Formula & Symmetry & Functional & Speed of sound (shear waves, polycrystal) [km/s] & Debye temperature (elastic) [K] \\
\hline
tetragonal ordered Zr₀.₅Ti₀.₅Co & P4₂/mmc & PET-OMat-S (machine-learned potential) & 2.512 & 342.4 \\